Calculated properties

With r²SCAN+D4, we obtain for a Sb atom occupying a P lattice site (Sb_P) (site 1 of 6) in Ga7P6As in Cm (1 in 12) (remark: doubtful: it includes the strain energy of another functional's geometry) a substitution energy of 1.04 eV.

With optB88-vdW, we obtain for a (010) thin film of KCNS (about 13 Å thick, with Se for the outermost S) an ionization potential of 6.03 eV.

Calculations on a neutral Te vacancy in Zr7Te in Fm-3m (32-atom cell) with r²SCAN yield a mean outward shift of the defect site's first shell of neighbours of 0.025 Å and a largest shift of a host atom of 0.025 Å.

With HSE, we obtain for a neutral Al-on-Cu antisite (11-fold site) in TiCu3Al2 in P63/mmc (48-atom cell) a density of states within about 0.4 eV of the Fermi level of 0.349 states/eV per atom.

With r²SCAN, we obtain for a neutral Al-on-B antisite (next to 1 P) in Al3B2P3As2 in R3m (70-atom cell) a largest shift of a host atom of 0.273 Å.

With HSE, we obtain for a neutral As-site vacancy (V_As) (site 4 of 4) in MgPd4As2 in P1 (28-atom cell, from the pure elements) (remark: doubtful: it includes the strain energy of another functional's geometry) a formation energy of 0.96 eV.

With HSE, we obtain for neutral antisite Te on the Zn sublattice (Te_Zn) (site 2 of 5) in ordered ZnS0.6Te0.4 in Cm (30-atom cell) a calculated widest gap near the Fermi level of 1.381 eV and a calculated gap between filled and empty levels of 1.381 eV.

With rMS-RPBEl, we obtain for ordered Sn0.75Ge0.25Se in P2/c (remark: doubtful: it includes the strain energy of another functional's geometry) a formation energy of -0.25 eV/atom.

With r²SCAN+D3(BJ)-ATM, we obtain for a nanosheet of Li2RuBr6 in P-31m (2 layers) a magnetic moment of 0.22 μB/atom.

Calculations on Nb6Mo5Mn in Immm with HSE yield a calculated band gap of 0.00 eV.

With LDA, we obtain for a nanosheet of Hf2TaSe4Te2 in C2/m (1 layer) a work function of 5.00 eV.

With HISS, we obtain for O3-NaTiS2 a calculated band gap of 0.00 eV.

With HISS, we obtain for Sr2AlBiO6 in I4/m a calculated band gap of 3.35 eV.

Calculations on a neutral Mo-site vacancy (V_Mo) in MgMoO4 in Cmcm (36-atom cell) with r²SCAN yield a net spin moment of the cell of 2 μB and a largest spin moment on one atom of 0.853 μB.

With GGA-PBEsol, we obtain for a Zn atom occupying a Sn lattice site (Zn_Sn) in CaPd2Sn in P63/mmc (1 in 8) a density of states within about 0.4 eV of the Fermi level of 0.487 states/eV per atom.

Calculations on a B atom occupying a Si lattice site (B_Si) in Li2CdSiO4 in Pmn21 (1 in 4) with GGA-PBEsol yield a substitution energy of 3.99 eV.